{"compound": "β-Si₃N₄ (0001) with surface densities of 6.0 nm⁻² for NH₂ and 6.0 nm⁻² for NH", "system": "Ta atom (in C8H21N3Ta; bonded to 3 N, and to N of the surface) of the adsorbed product of the step N-Ta(NtBu)(NEt2)2* + NH3 → N-Ta(NtBu)(NH2)(NEt2)* + HNEt2 (earlier: Ta(NtBu)(NEt2)3 binds at N-H and loses NEt2 as HNEt2), at a coverage of 0.67/nm²", "method": "PBEsol ΔSCF on r2SCAN+rVV10 geometries", "remark": "its lab check passed, but had no case like this; its calibration, in a metal, may not carry over; the product may have lower forms; less sure for a transition metal in a compound", "EB(Ta 4f7/2) (adsorbate-free surface E_vac = 0, calibrated to one experimental line) [eV]": 28.01}
{"compound": "adsorbate-free Co(0001)", "system": "Ta atom (bonded to 5 Cl, and to 3 Co of the surface) of intact adsorbed TaCl5, at a coverage of 1.19/nm²", "method": "PBEsol ΔSCF on r2SCAN+rVV10 geometries", "remark": "its lab check passed, but had no case like this; its calibration, in a metal, may not carry over; about the mean of a spin-split line; less sure for a transition metal in a compound", "Ta 4f7/2 binding energy (referenced to the Fermi level, calibrated to one measured line) [eV]": 23.91}
{"compound": "bare Ta(110)", "system": "surface Ta atom (bonded to 10 Ta, and to 2 C of the adsorbate; 0.1 Å above the adsorbate-free surface's top heavy atom) beside intact adsorbed HfCp(NMe2)3, coverage 0.81 per nm²", "method": "RPBE ΔSCF on r2SCAN+rVV10 geometries", "remark": "its lab check passed, but had no case like this; partly dissociated, with a bond stretched by over 18%", "Ta 4f7/2 binding energy (referenced to the Fermi level, calibrated to one measured line) [eV]": 22.19, "Ta 4f7/2 CLS relative to the substrate component [eV]": 0.62}
{"compound": "bare θ-TaN(0001), ending in Ta", "system": "surface Ta atom (bonded to H and 3 N; level with the adsorbate-free surface's top heavy atom) beside reacted acetic acid (split into C2H3O (on Ta), O (on Ta) and H (on Ta)), at a coverage of 1.12/nm²", "method": "RPBE ΔSCF on r2SCAN+rVV10 geometries", "remark": "its lab check passed, but had no case like this; the surface is metastable, as it has a lower form; its calibration, in a metal, may not carry over; other products may be lower", "Ta 4f7/2 binding energy (referenced to the Fermi level, calibrated to one measured line) [eV]": 22.68}
{"compound": "hydroxylated wurtzite ZnO(101̄0) with 3.0 on-top OH, 3.0 μ-OH and 3.0 H₂O per square nanometre", "system": "Ta atom (in C8H24N4Ta; bonded to 4 N, and to O of the surface) of the adsorbed product of the step O-H* + Ta(NMe2)5 → O-Ta(NMe2)4* + HNMe2, at a coverage of 0.75/nm²", "method": "r2SCAN ΔSCF on r2SCAN+rVV10 geometries", "remark": "its lab check passed, but had no case like this; its calibration, in a metal, may not carry over; the product may have lower forms; less sure for a transition metal in a compound", "EB(Ta 4f7/2) (adsorbate-free surface E_vac = 0, calibrated to one experimental line) [eV]": 29.01}
{"compound": "(111) surface of TiN with a full NH overlayer where the next nitrogen layer would lie", "system": "Ta atom (in C8H24N4Ta; bonded to 4 N, and to N of the surface) of the adsorbed product of the step N-H* + Ta(NMe2)5 → N-Ta(NMe2)4* + HNMe2, at a coverage of 1.08/nm²", "method": "PBEsol ΔSCF on r2SCAN+rVV10 geometries", "remark": "its lab check passed, but had no case like this; an idealized termination; its calibration, in a metal, may not carry over; the product may have lower forms; less sure for a transition metal in a compound", "Ta 4f7/2 binding energy (referenced to the Fermi level, calibrated to one measured line) [eV]": 24.46}